Simulation summary

r²SCAN gives a Ga atom (bonded to 4 O; 3.60 Å from the defect) at an O vacancy (charge +2; the missing O was bonded to 1 Ga and 2 Zn; nearest metals Zn at 2.6 Å, Zn at 2.8 Å, Zn at 2.9 Å, Ga at 2.9 Å and Ga at 3.5 Å) in amorphous InGaZnO4 (remark: not checked against measurements; a learned potential made the glass; without the cell's charged background, about 0.2 eV higher per unit of positive charge; with the core hole its sign may differ) an initial-state gallium 1s core-electron binding energy minus its mean value in the film without defects of 0.03 eV and an initial-state ΔBE(Ga 1s) vs. the same atom without the defect of -0.13 eV.